{"formula": "FH₂MgRb", "sg": "P4/mmm", "xc": "r²SCAN", "lowest q = 0 optical phonon frequency ν_opt (minus sign if imaginary) [cm⁻¹]": 165.0}
{"formula": "Sr2Cu2In", "sg": "Immm", "xc": "r²SCAN", "ΔHf [eV/atom]": -0.22}